{"compound": "Σ21 (541)[-111] symmetric tilt grain boundary in bcc Mo", "method": "DFT (r2SCAN)", "minimum Mo-Mo distance [angstrom]": 2.45}